Computed values

| compound | symmetry | case | theory | remark | lowest zone-center optical phonon frequency (negative if imaginary) [cm⁻¹] |
|---|---|---|---|---|---|
| AuPt | P-6m2 | ε_biax = +2.25% in the (0001) plane, all other strains zero | DFT-PBEsol | - | 36.28 |
| AlGa2As3 | P3m1 | uniaxial [11-20] strain of +2% | GFN1-xTB (tight binding) | - | 42.77 |
| AlIn2Sb3 | P3m1 | - | r²SCAN+rVV10 | - | 31.45 |
| ε-iron | - | - | DFT-PBE | doubtful | 234.6 |
| caesium hexafluorosilicate | Fm-3m | at p = 10 GPa | DFT (r2SCAN) | - | 106.9 |
| Cu2BaPBr | I4mm | - | PET-OMAD-S (machine-learned potential) | - | 35.26 |
| Pb3Se2Te | P-3m1 | - | MACE-MPA-0 (machine-learned potential) | - | 35.30 |
| stannous oxide | - | free-standing 2D crystal, +0.8% in-plane biaxial strain | MACE-MPA-0 (machine-learned potential) | - | 77.92 |
| molybdenum mononitride | P6_3/mmc | ε_biax = +2% in the (0001) plane, all other strains zero | DFT (LDA) | - | 110.3 |
| Al2GaP2As | Imm2 | +4.5% shear, axes [001] and [100] | DFT (r2SCAN) | - | 107.7 |
| TaNb2TiC4 | P2/m | uniaxial [010] strain of +2.4% | PET-MAD-S 1.6 (machine-learned potential) | - | 99.27 |
| In4PAs2Sb | Pmm2 | - | GFN1-xTB (tight binding) | - | -29.62 |